DFT results

crystal, symmetry, case, method, remark, result, measured
Ti3Zn2Ga, P4/mmm, "+1.5% biaxial strain in the (001) plane, other dimensions held", hybrid DFT (HSE06), -, lowest optical phonon at the zone centre (negative if imaginary) 99.92 cm⁻¹, -
Sn₃Ge₁₁, "R3m, #160", -, DFT (r2SCAN), "metallic, and in good metals electrons carry most of the heat; the lattice part leaves out scattering by electrons, so may be too high", lowest optical phonon at the zone centre (negative if imaginary) 32.05 cm⁻¹; mean lattice thermal conductivity at 300 K 22.16 W/(m K); lattice thermal conductivity across the c axis at 300 K 24.69 W/(m K); lattice thermal conductivity along the c axis at 300 K 17.08 W/(m K); mean lattice thermal conductivity at 300 K with a single isotope of each element 24.33 W/(m K), -
Bi₃Sb₂Te, "P3̄m1, #164", -, PET-OMat-S (machine-learned potential), doubtful: it relaxed to a cell whose proportions differ from the given one's by over 8%, lowest optical phonon at the zone centre (negative if imaginary) -36.71 cm⁻¹, -
KN3, R-3m, -, DFT-PBEsol, -, lowest optical phonon at the zone centre (negative if imaginary) 127.4 cm⁻¹; mean electronic relative permittivity 2.239; long-wavelength refractive index (mean over directions) 1.496; birefringence (extraordinary less ordinary index) 0.386, "KN3 (I4/mcm): electronic permittivity 2.3, size of the birefringence 0.14 (at 589 nm, approximate value)"
LuCuSi, "P6₃mc, #186", -, HSEsol, -, lowest optical phonon at the zone centre (negative if imaginary) 108.0 cm⁻¹, -
BaTaNbO₆, "Cm, #8", "[001] axis strained by +1.5%, remaining dimensions unchanged", DFT-PBEsol, -, lowest optical phonon at the zone centre (negative if imaginary) 82.03 cm⁻¹; mean electronic relative permittivity 4.056; long-wavelength refractive index (mean over directions) 2.014, -
Al₄NAs₃, "Pmm2, #25", -, GFN1-xTB (tight binding), -, lowest optical phonon at the zone centre (negative if imaginary) 44.30 cm⁻¹, -
Sr₄Rh₄PbSi₃, "I4mm, #107", -, DFT (r2SCAN), -, lowest optical phonon at the zone centre (negative if imaginary) 76.95 cm⁻¹, -